SnFe3Hf2 (P63/mmc), neutral Fe on the Sn site, 36-atom cell by DFT-r2SCAN => near-Fermi-level density of states (DOS, window half-width ≈ 0.4 eV) 0.564 states/eV per atom, spin polarisation of the electronic states near the Fermi level -10.99 %, total magnetic moment per cell 32.6 μB, maximum site-projected spin moment 2.722 μB
In2AuAg3Ba3 (Cm) by DFT-PBEsol => near-Fermi-level density of states (DOS, window half-width ≈ 0.4 eV) 0.661 states/eV per atom, mixing energy relative to Ba3Au4In2 and Ba3Ag4In2 in the C2/m structure -6.108 meV/atom